Compound  System  Theory  Remark  Shortest bond length Ru-Ru [Å]  Longest bond length Ru-Ru [Å]  Bond length Ru-O (to the adsorbate) [Å]
clean Ru(0001)  surface Ru atom (bonded to 9 Ru, and to O of the adsorbate; level with the adsorbate-free surface's top heavy atom; one of 5 alike) beside reacted RuO4 (split into O2Ru (on Ru) and 2 × O (on Ru)), areal coverage of 0.99 per square nanometer  r²SCAN+rVV10  other products may be lower  2.56  2.86  1.97